1. monoclinic Bi<sub>4</sub>Se<sub>5</sub>S (C2/m): r2SCAN+rVV10 volume per atom 29.6 Å^3/atom
2. monoclinic La<sub>13</sub>Cs<sub>11</sub>N<sub>2</sub>Se<sub>3</sub>S<sub>20</sub> (Pm): r²SCAN volume per atom 31.8 Å^3/atom
3. hexagonal hafnium ditelluride (P6<sub>3</sub>mc): r2SCAN+D4 volume per atom 32.0 Å^3/atom
4. trigonal Na<sub>2</sub>PbS<sub>2</sub> (sodium lead sulfide) (P-3): r²SCAN volume per atom 24.8 Å^3/atom